DFT results

ScAgSnS4 (space group Imma), Ge substituting for Sn, 1 in 4 by LDA => computed highest occupied to lowest unoccupied eigenvalue gap 0.000 eV
Li3TaNb2Co3Al3 (space group Imm2) by revM11 (remark: doubtful: the step to a band edge, which was taken from another method's bands, may not hold here) => computed energy gap 5.64 eV
TaAsO5 (space group P4/n), (100) surface, 13.3 Å film by r2SCAN+D3(BJ) => ionization energy 8.25 eV
trigonal Sr₃Ga₃Si₂SbO₁₄ (space group #150), Cd atom occupying a Ga lattice site (Cd_Ga), 1-in-6 replacement by HSE06 => substitution energy 5.15 eV
GaAl4N5 (space group Immm), (001) surface, 14.4 Å film by LDA => CBM depth below vacuum 3.62 eV
CdCo2F6 (space group P-31m), (10-11) surface, 13.2 Å film by PBEsol => maximum local spin moment 2.613 μB
cubic LaNiBi (110) surface (space group #216), film 4.7 angstroms in thickness by BLYP => CBM depth below vacuum 2.58 eV
tetragonal NbNiAl₂ (space group #119) by HSE06 (remark: doubtful: it includes the strain energy of another functional's geometry) => ΔHf -0.27 eV atom⁻¹